## LiVSe2 [P63/mmc]
r²SCAN+rVV10 results
remark: the magnetic order is undecided
site magnetic moment (max.): 1.57 μ_B
μ_0M_s: 0.00 T